| Crystal | Symmetry | Case | Functional | Lowest q = 0 optical phonon frequency ν_opt (minus sign if imaginary) [1/cm] | Average high-frequency dielectric constant | Long-wavelength refractive index n_∞ averaged over polarisation directions |
|---|---|---|---|---|---|---|
| YSAt | P2₁/m, No. 11 | keeping the BiSAt lattice | DFT-PBEsol | 38.10 | 5.117 | 2.262 |